Calculated properties

r2SCAN meta-GGA predicts that Mn4Co3Ni (space group P4/mmm) has a ρ × λ (worst axis) of 14.5 ×10⁻¹⁶ Ω m² and a current spin polarisation P of 85 %.
r2SCAN+rVV10 shifted to the HSE06 gap gives C11H9ClCuN9 (space group P21/m) a calculated E_onset − Eg of 0.05 eV, an optical absorption edge at 10 μm⁻¹ (direct transitions only) of 0.44 eV, a linear absorption coefficient (direct transitions, 589 nm) of 2.9 per μm and an ideal solar cell efficiency for a 0.5 μm thick absorber with direct absorption only of 6.7 %.
r2SCAN meta-GGA gives LaNiCuGaSn (space group P4/nmm) an unscreened plasma frequency of 3.81 eV, a Fermi velocity vF (rms) of 4.71 ×10⁵ m/s, a ρλ of 16.8 ×10⁻¹⁶ Ω m², a smallest principal plasma frequency of 2.74 eV, a largest principal plasma frequency of 4.25 eV and a ρ0λ along the best axis of 13.4 ×10⁻¹⁶ Ω m².
r2SCAN shifted to the HSE06 gap + spin-orbit coupling predicts that K2MgPuO6 (space group Fm-3m) has a static refractive index n(0) of 2.20, a high-frequency dielectric constant ε∞ of 4.84, a refractive index at a wavelength of 589 nm of 2.47, an optical absorption edge at 1 μm⁻¹ (direct transitions only) of 1.94 eV, a calculated E_onset − Eg of 0.00 eV and an optical absorption edge at 10 μm⁻¹ (direct transitions only) of 2.11 eV.
r2SCAN meta-GGA gives VMnRuIr (space group F-43m) a formation energy of -0.42 eV per atom.
r2SCAN + spin-orbit coupling gives CuAuGa2S4 (space group I-4) a r2SCAN band gap with spin-orbit coupling of 0.77 eV.
r2SCAN meta-GGA gives PON (space group P1) an elastic tensor component C44 of 61.6 GPa, an elastic tensor component C55 of 52.2 GPa, an elastic tensor component C66 of 69.5 GPa, an elastic tensor component C14 of -1.5 GPa, an elastic tensor component C15 of 0.0 GPa and an elastic tensor component C16 of 2.3 GPa.
r2SCAN meta-GGA gives Sr2Al2Ge2P (space group C2/m) an electron occupation of the 3p subshell per aluminum atom of 2.0, an electron occupation of the 4s subshell per germanium atom of 1.5, a germanium 4s band centre (filled states only, Fermi level at zero) of -7.97 eV, an electron occupation of the 4p subshell per germanium atom of 3.4, a germanium 4p band centre (filled states only, Fermi level at zero) of -2.10 eV and an electron occupation of the 3p subshell per phosphorus atom of 4.5.